Calculated properties

## tetragonal Bi₂OS₂ (P4/nmm)
r²SCAN+rVV10 results
remark: without LO-TO splitting
maximum zone-center phonon frequency (no LO-TO splitting): 483 1/cm

## orthorhombic PdPS (Pbcn)
DFT-r2SCAN results
remark: without LO-TO splitting
maximum zone-center phonon frequency (no LO-TO splitting): 479 1/cm

## monoclinic UB₂O₆ (C2/c)
DFT-PBEsol results
remark: without LO-TO splitting
maximum zone-center phonon frequency (no LO-TO splitting): 1462 1/cm

## cubic TlSbO₃ (Fd3̄m)
r²SCAN+rVV10 results
remark: without LO-TO splitting
maximum zone-center phonon frequency (no LO-TO splitting): 764 1/cm

## monoclinic AgTaO₃ (Cc)
DFT-r2SCAN results
remark: without LO-TO splitting
maximum zone-center phonon frequency (no LO-TO splitting): 828 1/cm

## orthorhombic LiBBr₄ (Cmcm)
DFT-r2SCAN results
remark: without LO-TO splitting
maximum zone-center phonon frequency (no LO-TO splitting): 652 1/cm

## orthorhombic BaGa₂O₃S (Imm2)
DFT-r2SCAN results
remark: without LO-TO splitting
maximum zone-center phonon frequency (no LO-TO splitting): 776 1/cm

## rhombohedral MgAl₂Se₂S₂ (R3̄m)
r²SCAN+rVV10 results
remark: without LO-TO splitting
maximum zone-center phonon frequency (no LO-TO splitting): 584 1/cm